First-principles data

Cs2CuVTe4 [Pca21] was studied in r2SCAN meta-GGA, where its ΔEf equals -0.8 eV/atom. Within r2SCAN+U+rVV10, a rhombohedral MnZrF6(01-12) slab [R-3] is found to have a surface energy of 0.5 J/m^2.